DFT results

According to r²SCAN+D3(BJ), a sheet of InGa2Se3 in Cm (1 layer) has a formation energy from the elements of -0.6 eV per atom.
According to DFT-PBE, ordered Zr0.5Ti0.5N in R-3m has a formation energy from the elements of -1.7 eV per atom.